Simulation summary

Compound	Case	Theory	Remark	Carbon 1s ionisation energy referred to the adsorbate-free surface's vacuum level after calibration against a single measured line [eV]
hydroxylated α-cristobalite SiO₂(101) (single silanols, 4.9 OH/nm²)	C atom (in C7H9O2Si; bonded to 2 C and Si) of the adsorbed product of the step O-SiPh(OMe)2* + H2O → O-SiPh(OH)(OMe)* + MeOH (earlier: SiPh(OMe)3 binds at O-H and loses OMe as MeOH), 0.61 nm⁻² coverage	HSE06 ΔSCF on r2SCAN+rVV10 geometries	its lab check passed, but had no case like this; the product may have lower forms	289.80